With PBEsol on HSE06 geometries, we obtain for a Mn_Zr center in monoclinic zirconium oxide (charge -2, spin 5/2, about C1 symmetry, nucleus: Mn with 7 O at 2.09 to 2.45 Å, part of the defect and with the most spin) (remark: transition-metal guests' couplings missed their lab check; the orbital term is left out, and may be large) an isotropic part of the manganese-55 hyperfine interaction of -138 MHz and a uniaxial hyperfine parameter b of manganese-55 (defined by A∥ = a + 2b) of -0.62 MHz.